Calculated properties

PBEsol run on tetragonal Fe4MnV5 (P4/mmm, tetragonal), (110) surface plane, 4.0 Å film finished: vacuum work function = 4.7 eV
HISS run on CoRh2Te4, (001) film, about 12 Å thick (on the ordered crystal's own axes) (remark: doubtful: this k-mesh is coarse for a metal) finished: vacuum work function = 4.8 eV
SOGGA run on orthorhombic Sn3Au3Sr (Pmmn, orthorhombic), (001) surface plane, 9.5 Å film finished: vacuum work function = 4.3 eV
r2SCAN+SOC run on tetragonal CoZrGe (P4/nmm, tetragonal), (001) surface plane, 6.4 Å film finished: vacuum work function = 2.8 eV
r2SCAN+SOC run on V6Mo (R-3), (11-20) surface, 16.7 Å film finished: vacuum work function = 4.2 eV
HSE06 run on trigonal PdCo (P-3m1, trigonal), (10-10) surface plane, 4.6 Å film finished: vacuum work function = 4.7 eV
r2SCAN run on hexagonal ordered Hf0.5Zr0.5As0.5P0.5 (P-6m2, hexagonal), (11-20) surface plane, 7.4 Å film finished: vacuum work function = 4.0 eV
MVS run on rhombohedral HfYN2 (R-3m, rhombohedral), (11-20) surface plane, 6.5 Å film finished: vacuum work function = 3.1 eV
HSE06 run on Cr4N (Fdd2), (010) surface, 6.9 Å film finished: vacuum work function = 3.6 eV
r2SCAN+SOC run on hexagonal PdVS2 (P-6m2, hexagonal), (11-20) surface plane, 7.7 Å film finished: vacuum work function = 4.7 eV
r2SCAN run on Zn2LaAs2, thin film exposing the (10-11) face, about 10 Å thick (on the ordered crystal's own axes), with Mg for the outermost Zn finished: vacuum work function = 2.7 eV
LDA run on Ge3Te4, thin film exposing the (001) face, about 12 Å thick, with Se for the outermost Te finished: vacuum work function = 5.3 eV
LDA run on tetragonal UAsS (P4/nmm, tetragonal), (100) surface plane, 3.8 Å film finished: vacuum work function = 5.1 eV
PBEsol run on YScSi (I4/mmm), (100) surface, 6.3 Å film finished: vacuum work function = 3.4 eV
optB88-vdW run on AgGa4Al3 (C2/m), (010) surface, 5.8 Å film (remark: doubtful: the cells may differ in a second way, such as a distortion that only some of them made, so their differences needn't come from the stated change) finished: vacuum work function = 4.2 eV
HSE06 run on rhombohedral SnPd2Ti2 (R-3m, rhombohedral), (10-11) surface plane, 7.4 Å film finished: vacuum work function = 3.7 eV